DFT-r2SCAN run on zincblende SiGe(110) (F-43m), 3.9 Å film with H-terminated surfaces finished: γ (relative to bulk and molecular H2) = 0.230 J m⁻²
DFT-PBE run on SrLaBi(100) (I4/mmm), film 4.9 angstroms in thickness finished: WF = 2.7 eV
DFT-PBEsol run on CdMg3SeTe3 (Pmm2) finished: heat of formation = -0.8 eV/atom
DFT-PBEsol run on NaMoO2(11-20) (R-3m), film 7.1 angstroms in thickness finished: electronic density of states near the Fermi level (within about 0.2 eV) = 0.238 states/eV per atom
DFT-PBEsol run on Ni3Ag3Al2 (Pmm2) finished: electronic density of states near the Fermi level (within about 0.4 eV) = 0.603 states/eV per atom
PBE+D3(BJ) run on HfSnSe4 (C2/m) finished: cell length a = 13.95 Å, lattice parameter b = 3.771 Å, c lattice constant = 13.16 Å, density ρ = 6.736 g cm⁻³, mean nearest-neighbor separation = 2.672 Å, lattice angle β of the conventional cell = 119.1 °
vdW-DF-cx run on Hf5S6Se4 (P3m1), Zr substituting for Hf (site 4 of 5), 1 in 15 finished: theoretical energy gap between occupied and unoccupied states = 0.186 eV
DFT-PBEsol run on α-LiGaO2 (R-3m), (11-20) surface, 7.3 Å film finished: ionisation energy = 5.8 eV